Calculated properties

* an extra Br atom in amorphous Ti35Si22N43, mean over cells, at the most stable site: r²SCAN (remark: a most stable site has a host atom moved to another place, and a lower one may have been missed; a learned potential made the glass) shortest Br–host distance 2.57 Å, number of nearest neighbours of Br 4.7